Calculated properties

At the r2SCAN level, cubic TiVWMo (space group F-43m) shows an interband ε2 (3 eV) of 21 and an interband ε2 (5 eV) of 17.
According to r2SCAN, orthorhombic Ba3Zn3Ga2 (space group Cmcm) has an interband ε2 (0.5 eV) of 44, an interband ε2 (0.75 eV) of 29, an interband ε2 (1 eV) of 25, an interband ε2 (1.25 eV) of 21, an interband ε2 (1.5 eV) of 18 and an interband ε2 (2 eV) of 12.
According to r2SCAN, tetragonal PdPt4InGe (space group P4/mmm) has an interband ε2 (0.5 eV) of 36, an interband ε2 (0.75 eV) of 24, an interband ε2 (1 eV) of 46, an interband ε2 (1.25 eV) of 55, an interband ε2 (1.5 eV) of 30 and an interband ε2 (2 eV) of 22.
At the r2SCAN level, orthorhombic MnRh4Zn3 (space group Pmmm) shows an interband ε2 (3 eV) of 14 and an interband ε2 (5 eV) of 6.4.
At the r2SCAN level, HfPt5P (space group P4/mmm) shows an interband ε2 (3 eV) of 21 and an interband ε2 (5 eV) of 11.
At the r2SCAN level, orthorhombic Y3Ag4Zn4 (space group Immm) shows an interband ε2 (0.5 eV) of 105, an interband ε2 (0.75 eV) of 48, an interband ε2 (1 eV) of 34, an interband ε2 (1.25 eV) of 20, an interband ε2 (1.5 eV) of 14 and an interband ε2 (2 eV) of 9.1.
According to r2SCAN, tetragonal AgAu4 (space group I4/m) has an interband ε2 (0.5 eV) of 80, an interband ε2 (0.75 eV) of 21, an interband ε2 (1 eV) of 8.0, an interband ε2 (1.25 eV) of 4.0, an interband ε2 (1.5 eV) of 2.4 and an interband ε2 (2 eV) of 1.2.
According to r2SCAN+rVV10, monoclinic La4AsTe2Se (space group P2/m) has an interband ε2 (0.5 eV) of 40, an interband ε2 (0.75 eV) of 28, an interband ε2 (1 eV) of 9.6, an interband ε2 (1.25 eV) of 4.0, an interband ε2 (1.5 eV) of 2.5 and an interband ε2 (2 eV) of 2.1.
According to r2SCAN, orthorhombic Ca2CuGe3 (space group Pmm2) has an interband ε2 (3 eV) of 14 and an interband ε2 (5 eV) of 7.2.
According to r2SCAN, orthorhombic Mg3Pd3In2 (space group Immm) has an interband ε2 (0.5 eV) of 85, an interband ε2 (0.75 eV) of 51, an interband ε2 (1 eV) of 41, an interband ε2 (1.25 eV) of 39, an interband ε2 (1.5 eV) of 26 and an interband ε2 (2 eV) of 17.
According to r2SCAN, Mg4Ag5Al (space group P4/mmm) has an interband ε2 (3 eV) of 5.4 and an interband ε2 (5 eV) of 2.2.
At the r2SCAN+rVV10 level, monoclinic La6Pt2Se3S (space group C2/m) shows an interband ε2 (0.5 eV) of 59, an interband ε2 (0.75 eV) of 32, an interband ε2 (1 eV) of 18, an interband ε2 (1.25 eV) of 9.4, an interband ε2 (1.5 eV) of 7.0 and an interband ε2 (2 eV) of 3.3.